[transition-state theory on optB88-vdW//r2SCAN+rVV10] a-Al2O3 slab with 7.2 surface OH per nm², reaction [C5H7O2]* + MoCp2H2 → H* + [C5H7O2]MoH(C5H5)2 (MoCp2H2 = bis(cyclopentadienyl)dihydridomolybdenum) at a full inhibitor layer of acetylacetone (enol) (bound by Hacac + OH* → C5H7O2* + H2O; 3.6 per nm²), at a gas pressure of 10 Pa, in a 1.11 nm² simulation cell (remark: not checked against measurements; from a constrained structure, not a true saddle; one patch of a glass that a learned potential made; the slab has a lower form; with estimated vibrations): log10(k/s⁻¹) from the adsorbed state at 250 °C = -70.7
[transition-state theory on rev-vdW-DF2//r2SCAN+rVV10] clean Cu(111), reaction Ru(tmm)(CO)3 → Ru(tmm)(CO)2* + CO* (Ru(tmm)(CO)3 = tricarbonyl(trimethylenemethane)ruthenium) at a full inhibitor layer of butylamine (bound by BuNH2 → C4H10N* + ½ H2; 6.1 per nm²), at a gas pressure of 10 Pa, in a 1.48 nm² simulation cell (remark: not checked against measurements; a surface atom is drawn up, over an unknown barrier; from a constrained structure, not a true saddle; with estimated vibrations): log10(k/s⁻¹) from the adsorbed state at 250 °C = -33.6
[transition-state theory on rev-vdW-DF2//r2SCAN+rVV10] clean Mo(110), reaction SiH2(NEt2)2 → SiH(NEt2)2* + H* (SiH2(NEt2)2 = bis(diethylamino)silane) at a full inhibitor layer of aniline (bound by aniline → C6H6N* + ½ H2; 2.6 per nm²), at a gas pressure of 10 Pa, in a 1.54 nm² simulation cell (remark: not checked against measurements; with estimated vibrations): log10(k/s⁻¹) from the adsorbed state at 250 °C = -4.0
[transition-state theory on optB88-vdW//r2SCAN+rVV10] a-Ta2O5 slab with 4.7 surface OH per nm², reaction SiMe2(NMe2)2 → SiMe2(NMe2)* + NMe2* (SiMe2(NMe2)2 = bis(dimethylamino)dimethylsilane), at a gas pressure of 10 Pa, in a 1.27 nm² simulation cell (remark: r2SCAN+rVV10 missed its lab check on sticking probabilities; one patch of a glass that a learned potential made; the slab has a lower form; with estimated vibrations): log10(k/s⁻¹) from the adsorbed state at 250 °C = 3.6
[transition-state theory on rev-vdW-DF2//r2SCAN+rVV10] a-SiO2 slab with 4.1 surface OH per nm², reaction [C6H4N3]* + Mo(CO)6 → [C6H4N3]Mo(CO)5* + CO at a full inhibitor layer of benzotriazole (bound by benzotriazole + OH* → C6H4N3* + H2O; 2.1 per nm²), at a gas pressure of 10 Pa, in a 1.45 nm² simulation cell (remark: not checked against measurements; an unconfirmed saddle; one patch of a glass that a learned potential made; the slab has a lower form; with estimated vibrations): log10(k/s⁻¹) from the adsorbed state at 250 °C = -2.7
[transition-state theory on HSE06-D3(BJ)//r2SCAN+rVV10] amorphous WO3 with 4.1 OH/nm² (model of the native oxide on W), reaction O-H* + MoCp2H2 → O-MoH(C5H5)2* + H2 (MoCp2H2 = bis(cyclopentadienyl)dihydridomolybdenum), at a gas pressure of 10 Pa, in a 1.46 nm² simulation cell (remark: r2SCAN+rVV10 missed its lab check on sticking probabilities; an upper limit; from a constrained structure, not a true saddle; its electronic state is in doubt; one patch of a glass that a learned potential made; with estimated vibrations): log10(k/s⁻¹) from the adsorbed state at 250 °C = -13.2
[transition-state theory on optB88-vdW//r2SCAN+rVV10] amorphous HfO2 with 6.7 OH per nm², reaction O-H* + Hf(OtBu)4 → O-Hf(OtBu)3* + tBuOH (Hf(OtBu)4 = tetrakis(tert-butoxo)hafnium) at a full inhibitor layer of butylphosphonic acid (bound by BuPO3H2 + OH* → PC4H10O3* + H2O; 3.3 per nm²), 1.19 nm² cell, gas at 10 Pa (remark: not checked against measurements; crowded by its periodic images; from a constrained structure, not a true saddle; one patch of a glass that a learned potential made; other bonds change too; with estimated vibrations): log10(k/s⁻¹) from the adsorbed state at 250 °C = -58.8
[transition-state theory on optB88-vdW//r2SCAN+rVV10] TiN (100), bare, reaction [C4H7O]* + Mo(NtBu)2(NMe2)2 → NMe2* + [C4H7O]Mo(NtBu)2(NMe2)* (Mo(NtBu)2(NMe2)2 = bis(tert-butylimido)bis(dimethylamido)molybdenum) at a full inhibitor layer of butanal (bound by butanal → C4H7O* + ½ H2; 5.6 per nm²), at a gas pressure of 10 Pa, in a 1.78 nm² simulation cell (remark: not checked against measurements; from a constrained structure, not a true saddle; its electronic state is in doubt; with estimated vibrations): log10(k/s⁻¹) from the adsorbed state at 250 °C = -49.7
[transition-state theory on ωB97M-V//r2SCAN+rVV10] a-TiO2 slab with 4.1 surface OH per nm², reaction Ru(tmm)(CO)3 → Ru(tmm)(CO)2* + CO (Ru(tmm)(CO)3 = tricarbonyl(trimethylenemethane)ruthenium) at a full inhibitor layer of pyridine (bound by pyridine + H* → C5H6N*; 1.4 per nm²), less one molecule per cell,, at a gas pressure of 10 Pa, in a 1.46 nm² simulation cell (remark: not checked against measurements; an unconfirmed saddle; one patch of a glass that a learned potential made; with estimated vibrations): log10(k/s⁻¹) from the adsorbed state at 250 °C = -2.8
[transition-state theory on rev-vdW-DF2//r2SCAN+rVV10] amorphous Si3N4 with 4.3 NH2 and 4.3 NH per nm², reaction Mo(CO)6 → MoC6O6(NH2)* (in which the surface's Si-N bond parts, with what it took from the surface in brackets) at a full inhibitor layer of hexafluoroacetylacetone (enol) (bound by Hhfac + NH2* → C5HO2F6* + NH3; 1.7 per nm²), 1.16 nm² cell, gas at 10 Pa (remark: not checked against measurements; its edge-sharing tetrahedra may be unusually reactive; one patch of a glass that a learned potential made; the slab has a lower form; with estimated vibrations): log10(k/s⁻¹) from the adsorbed state at 250 °C = -4.4
[transition-state theory on HSE06-D3(BJ)//r2SCAN+rVV10] hydroxylated monoclinic ZrO2(-111) facet bearing 4.5 bridging OH groups per square nanometer, reaction O-[C3H9Si]* + Ru(EtCp)2 → O-Ru(EtCp)* + [C3H9Si]EtCp (Ru(EtCp)2 = bis(ethylcyclopentadienyl)ruthenium) at a full inhibitor layer of (dimethylamino)trimethylsilane (bound by SiMe3(NMe2) + H* → SiC3H9* + C2H7N; 3.0 per nm²), less one molecule per cell,, at a gas pressure of 10 Pa, in a 1.33 nm² simulation cell (remark: not checked against measurements; from a constrained structure, not a true saddle; with estimated vibrations): log10(k/s⁻¹) from the adsorbed state at 250 °C = -39.8
[transition-state theory on rev-vdW-DF2//r2SCAN+rVV10] clean W(110), reaction AlMe3 → C3H8Al* + H* (by C-H scission; AlMe3 = trimethylaluminium) at a full inhibitor layer of acetic acid (bound by AcOH → C2H3O2* + ½ H2; 7.4 per nm²), at a gas pressure of 10 Pa, in a 1.48 nm² simulation cell (remark: not checked against measurements; the inhibitors move aside, over an unknown barrier; with estimated vibrations): log10(k/s⁻¹) from the adsorbed state at 250 °C = -22.9
[transition-state theory on rev-vdW-DF2//r2SCAN+rVV10] bare Ru(0001), reaction Hf(NMe2)4 → Hf(NMe2)3* + NMe2* (Hf(NMe2)4 = tetrakis(dimethylamido)hafnium) at a full inhibitor layer of acetic acid (bound by AcOH → C2H3O2* + ½ H2; 7.6 per nm²), less one molecule per cell,, 1.57 nm² cell, gas at 10 Pa (remark: not checked against measurements; a surface atom is drawn up, over an unknown barrier; from a constrained structure, not a true saddle; with estimated vibrations): log10(k/s⁻¹) from the adsorbed state at 250 °C = -41.0
[transition-state theory on optB88-vdW//r2SCAN+rVV10] H-terminated Si(100)-(2×1), one H per surface dimer atom, reaction TiI4 → TiI3* + I* (opening one of the surface's Si-Si bonds), at a gas pressure of 10 Pa, in a 1.18 nm² simulation cell (remark: r2SCAN+rVV10 missed its lab check on sticking probabilities; with estimated vibrations): log10(k/s⁻¹) from the adsorbed state at 250 °C = -1.8